r²SCAN+SOC gives ordered Zr0.5Ti0.5C [P-3m1] a density of states within about 0.4 eV of the Fermi level of 0.147 states/eV per atom.

DFT (PBEsol) predicts that YNbN2 [P63/mmc] has a density of states within about 0.4 eV of the Fermi level of 0.036 states/eV per atom.

HSE03 predicts that Pb7Bi3O2 [I4/mmm] (remark: doubtful) has a density of states within about 0.4 eV of the Fermi level of 0.297 states/eV per atom.

r²SCAN+D3(BJ) predicts that Zr4S2Se5Te [P3m1] has a density of states within about 0.4 eV of the Fermi level of 0.199 states/eV per atom.